We ran r2SCAN on intermetallic IrAl7 (space group Pmmm, #47) and found that its density is 5.226 g/cm³, its mean distance to the nearest neighbour is 2.683 Å, its lattice constant a is 2.856 Å, its lattice constant b is 3.826 Å, its lattice constant c is 11.08 Å and its mean distance from the Ir site to its 12 nearest neighbours is 2.727 Å. When magnesium bromide (MgBr2) (space group I-42d, #122) is calculated with PBEsol, the density is 3.054 g/cm³, the mean distance to the nearest neighbour is 2.507 Å, the lattice constant a is 6.037 Å, the lattice constant c is 10.99 Å and the mean distance from the Br site to its 2 nearest neighbours is 2.507 Å. Experimentally, MgBr2 (P-3m1) has a density of 3.72 g/cm³ (given as specific gravity). When Cd4HgSTe4 (space group R3m) is calculated with r2SCAN, the density is 5.964 g/cm³, the mean distance to the nearest neighbour is 2.749 Å, the lattice constant a is 4.547 Å, the lattice constant c is 55.64 Å and the mean distance from the Hg site to its 4 nearest neighbours is 2.820 Å. We ran r2SCAN on In4As3Bi (space group P-43m) and found that its density is 6.013 g/cm³, its mean distance to the nearest neighbour is 2.698 Å, its lattice constant a is 6.271 Å and its mean distance from the In site to its 4 nearest neighbours is 2.717 Å. When ordered SnSe0.5Te0.5 (space group Pmmn, #59) is calculated with r2SCAN, the density is 6.197 g/cm³, the mean distance to the nearest neighbour is 3.035 Å, the lattice constant a is 4.376 Å, the lattice constant b is 6.217 Å, the lattice constant c is 8.745 Å and the mean distance from the Sn site to its 6 nearest neighbours is 3.100 Å. When intermetallic TiNbRu4Al2 (space group Pmm2, #25) is calculated with r2SCAN, the density is 8.539 g/cm³, the mean distance to the nearest neighbour is 2.566 Å, the lattice constant a is 3.956 Å, the lattice constant b is 4.141 Å, the lattice constant c is 7.111 Å and the mean distance from the Ru site to its 12 nearest neighbours is 2.747 Å. We ran r2SCAN on CsCl-type NiMn (under uniaxial strain of +1.5% in the [001] direction) and found that its density is 7.555 g/cm³, its mean distance to the nearest neighbour is 2.532 Å, its shortest distance from Ni to its first shell of neighbours is 2.532 Å, its longest distance from Ni to its first shell of neighbours is 2.532 Å and its mean transverse strain is -0.712 %. We ran r2SCAN on NbIr2 (space group I4/mmm) and found that its density is 16.77 g/cm³, its mean distance to the nearest neighbour is 2.715 Å, its lattice constant a is 3.351 Å, its lattice constant c is 8.415 Å and its mean distance from the Ir site to its 10 nearest neighbours is 2.770 Å. We ran r2SCAN on LuGeNO2 (space group Imma) and found that its density is 9.235 g/cm³, its mean distance to the nearest neighbour is 1.991 Å, its lattice constant a is 5.269 Å, its lattice constant b is 7.397 Å, its lattice constant c is 5.418 Å and its mean distance from the Lu site to its 11 nearest neighbours is 2.627 Å. We ran r2SCAN on B4AsP3 (space group P-43m) and found that its density is 3.614 g/cm³, its mean distance to the nearest neighbour is 1.982 Å, its lattice constant a is 4.595 Å, its mean distance from P to its 4 nearest neighbours is 1.973 Å and its mean distance from As to its 4 nearest neighbours is 2.040 Å. When SrLa2TiO6 (space group C2/m) is calculated with HSE06, the density is 5.838 g/cm³, the mean distance to the nearest neighbour is 2.091 Å, the lattice constant a is 10.04 Å, the lattice constant b is 5.801 Å, the lattice constant c is 5.845 Å and the β of the conventional cell is 121.7 °. We ran r2SCAN on Cd6S5Se (space group P3m1, #156) and found that its density is 4.874 g/cm³, its mean distance to the nearest neighbour is 2.554 Å, its lattice constant a is 4.187 Å, its lattice constant c is 20.50 Å and its mean distance from the Cd site to its 4 nearest neighbours is 2.564 Å. When C2SbO3 (space group C2/m, #12) is calculated with HSE06+D3, the density is 3.916 g/cm³, the mean distance to the nearest neighbour is 1.504 Å, the lattice constant a is 10.41 Å, the lattice constant b is 7.676 Å, the lattice constant c is 4.115 Å and the β of the conventional cell is 90.85 °. We ran HSE06 on lithium mercury sulfide (Li2HgS2) (space group I4/mmm, #139) and found that its density is 4.459 g/cm³, its mean distance to the nearest neighbour is 2.421 Å, its lattice constant a is 3.702 Å, its lattice constant c is 15.14 Å and its mean distance from the Li site to its 5 nearest neighbours is 2.630 Å. We ran HSE06 on Fr2PIBr4 (space group I4mm, #107) and found that its density is 4.366 g/cm³, its mean distance to the nearest neighbour is 2.884 Å, its lattice constant a is 8.345 Å, its lattice constant c is 10.09 Å, its mean distance from Br to its nearest neighbour is 2.580 Å and its mean distance from I to its nearest neighbour is 2.479 Å. We ran r2SCAN on Ca2PtAu5Al4 (space group Cmmm) and found that its density is 9.915 g/cm³, its mean distance to the nearest neighbour is 2.711 Å, its lattice constant a is 5.779 Å, its lattice constant b is 9.649 Å, its lattice constant c is 8.219 Å and its mean distance from Pt to its 8 nearest neighbours is 2.683 Å. We ran r2SCAN on NaIrTe2 (space group P63/mmc) and found that its density is 7.488 g/cm³, its mean distance to the nearest neighbour is 2.844 Å, its lattice constant a is 4.041 Å, its lattice constant c is 14.75 Å and its mean distance from the Na site to its 6 nearest neighbours is 3.315 Å. We ran HSE06 on K2AuH (space group R-3m) and found that its density is 3.735 g/cm³, its mean distance to the nearest neighbour is 3.052 Å, its lattice constant a is 4.338 Å, its lattice constant c is 22.61 Å and its mean distance from the K site to its 6 nearest neighbours is 3.143 Å. We ran r2SCAN on intermetallic Mn3Sn (space group Fm-3m, #225) (remark: not the ground state) and found that its density is 7.204 g/cm³, its mean distance to the nearest neighbour is 2.769 Å, its lattice constant a is 6.394 Å and its mean distance from the Sn site to its 8 nearest neighbours is 2.769 Å. When Lu2Zn2AsSbO2 (space group P4mm, #99) is calculated with r2SCAN, the density is 8.333 g/cm³, the mean distance to the nearest neighbour is 2.398 Å, the lattice constant a is 3.944 Å, the lattice constant c is 9.088 Å and the mean distance from the Lu site to its 4 nearest neighbours is 2.220 Å. We ran r2SCAN on BaGeF (space group R-3m, #166) and found that its density is 5.285 g/cm³, its mean distance to the nearest neighbour is 2.658 Å, its lattice constant a is 4.280 Å, its lattice constant c is 27.20 Å and its mean distance from the Ge site to its first shell of neighbours is 2.650 Å. When NbAgIn2 (space group P4/mmm) is calculated with r2SCAN, the density is 9.234 g/cm³, the mean distance to the nearest neighbour is 2.979 Å, the lattice constant a is 4.375 Å, the lattice constant c is 4.044 Å and the mean distance from the Ag site to its 12 nearest neighbours is 3.017 Å. We ran r2SCAN on PbHg3Te4 (space group P-43m) and found that its density is 7.088 g/cm³, its mean distance to the nearest neighbour is 2.902 Å, its lattice constant a is 6.761 Å and its mean distance from the Pb site to its 4 nearest neighbours is 3.106 Å. When hafnium molybdenum vanadium nitride (Hf2MoVN2) (space group Pm, #6) is calculated with r2SCAN, the density is 11.24 g/cm³, the mean distance to the nearest neighbour is 2.100 Å, the lattice constant a is 4.872 Å, the lattice constant b is 3.034 Å, the lattice constant c is 5.317 Å and the β of the conventional cell is 91.76 °.